DFT results

At the r2SCAN+rVV10 level, a slab model of the orthorhombic Pca21 HfO2 (011) surface (free-standing, 8 cation layers) (polar axis c, with 3 × (O added as a peroxide) on each face per 37 Å² cell) (remark: not checked against measurements) shows an average bond length d_avg of O coordinated to 3 metal atoms at the surface with positive polarization charge of 2.06 angstrom, a mean Bader charge qB of μ_3-O at the surface on the positive side of the polarization of -1.29 e, a mean bond length of peroxide O bound to 1 cation (at the polarization's positive face) of 2.02 Å, a mean Bader charge of peroxide O bound to 1 cation (at the polarization's positive face) of -0.53 e, a mean bond length of peroxide O bound to 2 cations (at the polarization's positive face) of 2.21 Å and a mean Bader charge of peroxide O bound to 2 cations (at the polarization's positive face) of -0.68 e.
At the r2SCAN+rVV10 level, a freestanding Al2O3 thin film with (100) surfaces and 6 cation layers derived from the bulk θ structure (C2/m) (indexed on a 11.8 × 2.9 × 5.6 Å cell, in-plane lattice relaxed, with areas as cut, bare) (remark: not checked against measurements) shows an avg. bond length of surface O (CN = 3) of 1.86 angstrom and a Bader partial charge averaged over surface oxygen atoms bridging 3 cations of -1.66 e.
According to r2SCAN+rVV10, a slab model of the monoclinic ZrO2 (110) surface (P21/c, free-standing, 8 cation layers) (with 3 × (O added as a peroxide) on each face per 39 Å² cell) (remark: not checked against measurements) has an avg. bond length of surface O (CN = 3) of 2.08 angstrom, a Bader partial charge averaged over surface oxygen atoms bridging 3 cations of -1.28 e, a mean bond length of peroxide O bound to 1 cation (at the surface) of 2.04 Å, a mean Bader charge of peroxide O bound to 1 cation (at the surface) of -0.57 e, a mean bond length of peroxide O bound to 2 cations (at the surface) of 2.18 Å and a mean Bader charge of peroxide O bound to 2 cations (at the surface) of -0.65 e.
At the r2SCAN+rVV10 level, an unsupported (111) thin film of fluorite-structured CeO2 (Fm-3m) with 5 cation layers (with 1 H2O taken up on each face per 51 Å² cell) (remark: not checked against measurements) shows an avg. bond length of surface O (CN = 3) of 2.35 angstrom, a Bader partial charge averaged over surface oxygen atoms bridging 3 cations of -1.19 e, an avg. bond length of surface O (CN = 4) of 2.35 angstrom, a Bader partial charge averaged over surface oxygen atoms bridging 4 cations of -1.18 e, an average bond length d_avg between surface H2O and its 1 coordinating cation of 2.60 angstrom and an average q_Bader of surface H2O bound to 1 cation of 0.01 e.
According to r2SCAN+rVV10, a free-standing Hf0.5Zr0.5O2 slab (parent phase: tetragonal P42/nmc, orientation: (100), cation layers: 7) (indexed on a 3.6 × 3.6 × 5.2 Å cell, Hf and Zr in alternate planes, bare) (remark: not checked against measurements; the film left that phase as it relaxed, and what it became depends on the search) has an avg. bond length of surface O (CN = 3) of 2.15 angstrom and a Bader partial charge averaged over surface oxygen atoms bridging 3 cations of -1.32 e.
According to r2SCAN+rVV10, C2/m β-Ga2O3 as a free-standing (100) film of 6 cation layers (indexed on a 12.2 × 3.0 × 5.8 Å cell, at +2% biaxial strain, bare) (remark: not checked against measurements) has an avg. bond length of surface O (CN = 3) of 1.97 angstrom and a Bader partial charge averaged over surface oxygen atoms bridging 3 cations of -1.27 e.
At the r2SCAN+rVV10 level, a substrate-free film of 2 cation layers cut parallel to (0001) from a wurtzite-type ZnO crystal (P63mc) (2×2 cell, with 2 × (F⁻ added on the positive face and H⁺ added on the negative face) per 36 Å² cell) (remark: not checked against measurements) shows a mean cation–O bond length for 3-coordinate O on the negatively polarized surface of 1.90 angstrom, an average Bader charge of O bonded to 3 cations at the negative polar face of -1.25 e, a d_avg(OH–cation) for 3-fold coordination at the negative polar surface of 2.06 angstrom and an average QTAIM charge of OH with 3 cation neighbors at the surface with negative polarization charge of -0.65 e.